Task: estimate the r²SCAN result for tetragonal RuIrSi2 (P4/mmm, #123).
Answer: density of states within about 0.2 eV of the Fermi level 0.594 states/eV per atom and mean Fermi velocity 3.805 10⁵ m/s

Task: estimate the GGA-PBE result for rhombohedral NaSnS2 (R-3m, #166).
Answer: density of states within about 0.2 eV of the Fermi level 0.528 states/eV per atom and mean Fermi velocity 3.544 10⁵ m/s

Q: What does r²SCAN give for a two-dimensional structure of rhombohedral GeGaSbTe4 (R3m, #160) (2 layers) (remark: doubtful)?
A: The work function is 5.06 eV.

Task: estimate the GGA-PBE result for the (001) surface of β-FeB (Pnma) (5.9 Å film).
Answer: net moment 0.87 μB per atom

Task: estimate the LDA result for a neutral titanium monovacancy (V_Ti) in 1T-TiS2 (P-3m1, #164) (under +3% of biaxial strain in the (0001) plane, 27-atom cell).
Answer: density of states within about 0.4 eV of the Fermi level 0.402 states/eV per atom

Q: What does GGA-PBE give for the (100) facet of tetragonal MoFeAl (I4mm, #107) (4.2 Å film) (remark: doubtful: it includes the strain energy of another functional's geometry)?
A: The surface energy is 2.86 J/m².

Q: What does LAK give for a neutral tin monovacancy (V_Sn) in a sheet of SnGeS4 (24-atom cell)?
A: The ionization potential is 6.20 eV.

Task: estimate the GGA-PBEsol result for tetragonal SiGe (I-4m2, #119).
Answer: calculated widest gap near the Fermi level 0.397 eV and calculated gap between filled and empty levels 0.397 eV
In experiments on Si0.5Ge0.5 (alloy, amorphous), the optical gap is 1.45 eV (film, hydrogenated a-Si,Ge:H, about 50 at.% Ge, glow discharge, Tauc plot).